At the LAK with a full core hole on r2SCAN geometries level, a random O atom in amorphous InGaZnO4 (cooled at 3 K/ps) (defect-free) (remark: such values missed their lab check; a learned potential made the glass) shows a photon energy at which the O K-edge cross-section first reaches 0.25 Mb, averaged over the 7 sites bonded to 1 In and 2 Ga (1 eV broadening, calibrated to the measured ZnO peak) of 532.35 eV, a site-averaged O K-edge XANES onset energy (8 sites with 1 In, 1 Ga, and 1 Zn nearest neighbors, 0.25 Mb cross-section criterion, 1 eV broadening, energy scale aligned with the measured ZnO peak) of 531.92 eV, a site-averaged O K-edge XANES onset energy (4 sites with 1 In, 1 Ga, and 2 Zn nearest neighbors, 0.25 Mb cross-section criterion, 1 eV broadening, energy scale aligned with the measured ZnO peak) of 532.40 eV, a photon energy at which the O K-edge cross-section first reaches 0.25 Mb, averaged over the 3 sites bonded to 1 In and 3 Zn (1 eV broadening, calibrated to the measured ZnO peak) of 531.91 eV, an O K-edge XAS centroid (528–548 eV, 1 eV broadening, calibrated to the measured ZnO peak, averaged over 64 sites) of 538.50 eV and a spectral centre of mass of the O K-edge absorption (528 to 548 eV, 1 eV smearing, calibrated using the measured peak of ZnO, minimum among 64 sites) of 537.64 eV.